Computed values

Crystal; Space group; Case; Method; Result; experimental value
chalcopyrite CuGaS₂; I4̄2d; -; TASK; orientationally averaged effective hole mass (harmonic average) 0.573 m_0; hole mass 0.69 m_e (chalcopyrite)
Sc₃As₂Se; P3̄m1; uniaxially strained by +1.5% along [112̄0]; DFT (r2SCAN); mean ε_trans -0.359 %; -